First-principles data

formula & space group & system & functional & result \\
\hline
YSiO & R$\bar{3}$m & (11$\bar{2}$0) facet, 5.6 Å film & HISS & calculated lowest direct band-gap energy E$_{dir}$ 0.403 eV \\
IrRh$_{2}$Al$_{3}$ & P4/mmm & - & r2SCAN & cell parameter a 2.981 Å; unit cell dimension c 8.957 Å; calculated density 9.991 g/cm³; ⟨d$_{NN}$⟩ 2.579 Å; shortest nearest-neighbor distance 2.575 Å \\